DFT results

r2SCAN gives SnPb<sub>5</sub>S<sub>3</sub>Se<sub>3</sub> (Cm) a harmonic mean of the directional hole effective masses of 0.147 m_e and a median optical transition energy of 2.964 eV.

LDA predicts that a sheet of CdCl2-type NiO<sub>2</sub> (3-layer) has a harmonic mean of the directional hole effective masses of 3.544 m_e.

MS2 predicts that ZrSnGe2Si4O16 (Cm) has a harmonic mean of the directional hole effective masses of 1.522 m_e.

PBEsol gives Cs<sub>2</sub>MnF<sub>2</sub>Cl<sub>4</sub> (I4/mmm) (remark: doubtful) a harmonic mean of the directional hole effective masses of 1.467 m_e.

r2SCAN predicts that MgHfO3 (R-3) (remark: doubtful) has a harmonic mean of the directional hole effective masses of 2.145 m_e.

r2SCAN+rVV10+SOC gives a sheet of Ge2SnF8 (C2/m) (2 layers) a harmonic mean of the directional hole effective masses of 2.569 m_e.

MGGAC predicts that the cadmium mercury selenide Cd<sub>4</sub>HgSe<sub>5</sub> (R3m) has a harmonic mean of the directional hole effective masses of 0.331 m_e.

r2SCAN+rVV10 gives CoPTe (Pbca) a harmonic mean of the directional hole effective masses of 0.509 m_e.

PBEsol predicts that Ga<sub>4</sub>AlP<sub>4</sub>As (I-4m2) has a harmonic mean of the directional hole effective masses of 0.223 m_e, a VRH shear modulus G of 49.38 GPa, an isotropic Young's modulus in the Voigt–Reuss–Hill (VRH) scheme of 123.4 GPa, an elastic modulus C<sub>11</sub> of 157.4 GPa and an elastic modulus C<sub>12</sub> of 30.19 GPa.

r2SCAN predicts that NaAgC2 (P4/mmm) has a harmonic mean of the directional hole effective masses of 0.894 m_e.

PBEsol+D3 predicts that a sheet of BiSbSe<sub>3</sub> has a harmonic mean of the directional hole effective masses of 0.860 m_e.

r2SCAN predicts that CuAgB<sub>2</sub>S<sub>4</sub> (I-4) has a harmonic mean of the directional hole effective masses of 0.846 m_e, a VRH shear modulus G of 44.61 GPa, an isotropic Young's modulus in the Voigt–Reuss–Hill (VRH) scheme of 117.9 GPa, an enthalpy of mixing ΔH<sub>mix</sub> from the I-42d end members CuBS<sub>2</sub> and AgBS<sub>2</sub> of 33.86 meV/atom, a Poisson's ratio (Hill) of 0.321 and an aggregate compressional wave velocity V<sub>P</sub> of 6.195 km/s.

LDA gives SrMg5S6 (C2/m) a harmonic mean of the directional hole effective masses of 0.489 m_e.

rVV10 gives Nb2Sn3S10 (C2/m) a harmonic mean of the directional hole effective masses of 0.855 m_e.

PBEsol predicts that the silver aluminum gallium sulfide Ag<sub>3</sub>Al<sub>2</sub>GaS<sub>6</sub> (P31m) has a harmonic mean of the directional hole effective masses of 0.627 m_e, a VRH shear modulus G of 33.13 GPa, an isotropic Young's modulus in the Voigt–Reuss–Hill (VRH) scheme of 88.11 GPa, an ω<sub>max</sub>(Γ) of the simulation cell of 420.9 cm⁻¹, an enthalpy of mixing ΔH<sub>mix</sub> from the P3m1 end members AgAlS<sub>2</sub> and AgGaS<sub>2</sub> of 1.613 meV/atom and a Poisson's ratio (Hill) of 0.330.

HSE06 predicts that Ca<sub>3</sub>Hf<sub>2</sub>TiIr<sub>3</sub>Ga<sub>3</sub> (Imm2) has a harmonic mean of the directional hole effective masses of 0.633 m_e, a VRH shear modulus G of 56.65 GPa, an isotropic Young's modulus in the Voigt–Reuss–Hill (VRH) scheme of 148.8 GPa, an enthalpy of mixing ΔH<sub>mix</sub> from the F-43m end members CaTiIrGa and CaHfIrGa of -1.819 meV/atom, a Poisson's ratio (Hill) of 0.314 and an aggregate compressional wave velocity V<sub>P</sub> of 4.463 km/s.

GFN1-xTB (tight binding) predicts that Zr<sub>2</sub>Ti<sub>2</sub>SeS<sub>7</sub> (Cm) (remark: doubtful: the gap is so narrow that the bands may be inverted) has a harmonic mean of the directional hole effective masses of 1.090 m_e.

LAK gives Li<sub>6</sub>AsPS<sub>2</sub>Se<sub>6</sub> (Cm) a harmonic mean of the directional hole effective masses of 1.239 m_e.

vdW-DF3-opt1 gives Sc<sub>2</sub>Sb<sub>2</sub>Se<sub>3</sub>Te<sub>3</sub> (Cm) a harmonic mean of the directional hole effective masses of 0.242 m_e.

PBEsol predicts that Zr<sub>4</sub>Pd<sub>4</sub>SnGeSi<sub>2</sub> (Pm) has a harmonic mean of the directional hole effective masses of 0.576 m_e.

r2SCAN gives Na<sub>9</sub>Ag<sub>3</sub>Sb<sub>4</sub>O<sub>16</sub> (P2) a harmonic mean of the directional hole effective masses of 2.270 m_e.

SCAN gives the yttrium scandium indium nitride Y<sub>3</sub>Sc<sub>2</sub>InN<sub>6</sub> (Pmm2) a harmonic mean of the directional hole effective masses of 0.432 m_e.

SG4 predicts that LiMgCl2Br (P21/m) (remark: doubtful) has a harmonic mean of the directional hole effective masses of 1.386 m_e.

PBEsol gives Cs1 Rb1 S4 Sb2 (C2) a harmonic mean of the directional hole effective masses of 1.912 m_e, a VRH shear modulus G of 5.76 GPa, an isotropic Young's modulus in the Voigt–Reuss–Hill (VRH) scheme of 15.26 GPa, a Poisson's ratio (Hill) of 0.326 and an aggregate compressional wave velocity V<sub>P</sub> of 2.483 km/s.